Simulation summary

Crystal, Space group, Functional, Remark, "Energy of mixing ΔE_mix (reference states: LaN and LaAs, both in space group Fm3̄m) [meV/atom]"
La₄AsN₃, Pm3̄m, PBEsol, doubtful: the cell and its end members may not have kept one structure, 333.8